First-principles data

H-decorated P_Si near the (001) Si–Si4O5N2 interface, 1.0 angstroms inside the silicon from interface 1 / HSE (remark: one site in one model; this method missed its lab check) / transition level above valence band of Si (+2/0): 0.10 eV
one excess Ta atom in hydrogenated a-SiCN at 39 at.% H, defect charge +2, EF at mid-gap, mean over cells (lowest-energy site in each) / r²SCAN+rVV10 on r²SCAN geometries (remark: not checked against measurements; the glass is a bond-switching model; the glass settled further in some cells) / solution energy (against bulk Ta): 3.93 eV / solution energy (against a free Ta atom): -4.37 eV
the reaction NiCp2(g) + 25/2 O2(g) → Ni(s) + 10 CO2(g) + 5 H2O(g) / ωB97M(2) with measured sublimation enthalpies (remark: the same calculation in ωB97M-V missed its lab check) / reaction enthalpy at 298 K: -55.01 eV
zinc-blende ZnSe in F-43m, no. 216, point defect Pb_Zn, total spin moment of 1 μB in the +1 charge state and 0 μB in the 0 charge state / HSE (remark: such energies were too low in their lab check) / vertical emission energy if radiative (electron capture at charge +1): 1.18 eV / vertical photoionization energy (electron release from charge 0): 1.81 eV / vertical emission energy if radiative (hole capture at charge 0): 0.62 eV / vertical photoionization energy (hole release from charge +1): 1.24 eV
the gas-phase protolysis RuCl4 + HCOOH → Ru(HCOO)Cl3 + HCl / ωB97M-V//ωB97X-D3(BJ) (remark: this method missed its lab check on activation energies; a ground state's spin is unsure) / activation enthalpy at 298 K (from separated reactants, singlet path): 37.7 kJ/mol
free-standing 2H-WSe2 monolayer with an Ru interstitial inside the layer / HSE (remark: the same atoms are lower as another defect; such values missed their lab check) / transition level above valence band (+1/0): 0.21 eV / transition level below conduction band (+1/0): 1.87 eV / transition level relative to the vacuum level (+1/0): -5.27 eV / transition level above valence band (0/-1): 1.27 eV / transition level below conduction band (0/-1): 0.81 eV / transition level relative to the vacuum level (0/-1): -4.21 eV
baddeleyite (zirconia), nearest-neighbor Sc_Zr–N_O pair, charge +1, at a 3-fold site of O, C1 symmetry, local vibrational mode: the only one, mainly a stretch of O-N / HSE06 at r²SCAN's lattice (remark: its lab check passed, but had no case like this) / harmonic wavenumber: 1052 cm-1
F-terminated Si0.5Ge0.5(100)-(2×1) with one F per dimer atom, etch step (*Ge)(*Si)(*SiF)GeF + H(g) → (*Ge)(*SiF)GeHF + *Si• (H• breaking the Ge-Si back bond, from the Ge side), at a site with one Ge that starts bonded to F at 1.75, Si at 2.40, Si at 2.47 and Ge at 2.44 Å, whose 2.40 Å bond breaks, 1.22 nm² cell / r²SCAN+rVV10 (remark: not checked against measurements; one random arrangement of the alloy) / reaction energy (from the separated reactants to the product): -1.05 eV / reaction energy (from the separated reactants to the product, at the best site found): -1.19 eV
zirconium disilicide in Cmcm, no. 63, Mo diffusing by the vacancy mechanism, on Zr's site, paired with a Zr vacancy, axes c < a < b / r²SCAN / Bader charge of Mo (at the transition state): 0.14 e / magnetic moment of Mo (at the transition state): 0 μB / relaxation volume (at the transition state): 0.3 Å³ / shortest Mo-Si distance (at the transition state): 2.36 Å
amorphous Ga-Zn-O with Ga:Zn = 2:1, O atom (neighbours Ga at 1.86 Å (which has 4 O), Zn at 2.03 Å (4 O), Zn at 2.05 Å (4 O), Zn at 2.11 Å (5 O)), quenched, defect-free, sample ID 5, 1 eV broadening applied, energy calibrant: measured ZnO peak / r²SCAN with a full core hole (remark: not checked against measurements; a learned potential made the glass) / peak cross-section of the O K-edge absorption (1st of 3 peaks): 1.25 Mb / peak cross-section of the O K-edge absorption (2nd of 3 peaks): 0.71 Mb / peak cross-section of the O K-edge absorption (3rd of 3 peaks): 0.51 Mb
hafnium disilicide in Cmcm, no. 63, C49 structure with c < a < b, shearing of (100) planes toward [001], other stresses fully relaxed / r²SCAN / strain energy (at 1.4% shear strain): 1.3 meV/atom / strain energy (at 3.5% shear strain): 7.9 meV/atom / strain energy (at 7% shear strain): 31.1 meV/atom / strain energy (at 10.5% shear strain): 68.1 meV/atom
monoclinic HfO2 in P21/c, Si on Hf's site next to W on Hf's site, charge -2, spin 1, about C1 symmetry, nucleus: O with 3 Hf at 2.04 to 2.15 Å, 2.76 Å from the atom with the most spin / DD-PBE0 on HSE06 geometries (remark: may be spin-contaminated) / isotropic ¹⁷O hyperfine coupling a: -19.2 MHz / axial ¹⁷O hyperfine coupling b (A∥ = a + 2b): -2.52 MHz / quadrupole coupling eQVzz/h of ¹⁷O: 1.90 MHz / net spin on the atom (in its Voronoi cell): 0.055 electrons
GeS2 in non-crystalline form, reaction S-S + HBr → S-Br + H-S of one molecule with one S-S bond, at one 2.06 Å bond picked for a low transition state, with the attacked S bonded to 1 S and 1 Ge, and the leaving S to 2 S at an angle of 107° to the bond / rev-vdW-DF2 on r²SCAN+rVV10 geometries (remark: the same calculation in r2SCAN+rVV10 missed its lab check on reaction energies; a learned potential made the glass) / reaction energy (from the free gas and the empty glass, negative if favourable): 0.55 eV
anatase-structured TiO2–SiO2 ordered as a (100) superlattice, 2 and 1 cation planes in turn, stress-free, space group P1, the ideal anatase cell's axes / GGA-PBEsol (remark: the same calculation in PBEsol on the r2SCAN+rVV10 structure missed its lab check) / optical permittivity along a: 5.41 / optical permittivity along b: 5.50 / optical permittivity along c: 5.11
ZrSiO4 in I41/amd, La on Zr's site next to N on O's site, charge 0, spin 1, about Cs symmetry, nucleus: N with 1 Si at 1.79 Å, 1 Zr at 2.29 Å and 1 La at 2.67 Å, part of the defect and with the most spin / PBEsol on HSE06 geometries (remark: the ground state is unsure) / isotropic ¹⁴N hyperfine coupling a: 17.6 MHz / axial ¹⁴N hyperfine coupling b (A∥ = a + 2b): -18.2 MHz / quadrupole coupling eQVzz/h of ¹⁴N: -4.45 MHz / net spin on the atom (in its Voronoi cell): 1.508 electrons
amorphous In-Zn-O with In:Zn = 5:1, H atom (neighbours In at 1.71 Å (which has 3 O); nearest O at 2.25 and 2.52 Å) at interstitial H (charge -1; as H on metal; nearest metals In at 1.7 Å, In at 2.5 Å, In at 3.1 Å, In at 3.3 Å and In at 3.4 Å) / HSE06 on r²SCAN geometries (remark: such values missed their lab check, which had only other elements; a learned potential made the glass; usually not the lowest form at this charge; includes a lasting rearrangement of the glass) / quadrupole coupling C_Q of ²H: 0.073 MHz / field-gradient asymmetry η: 0.04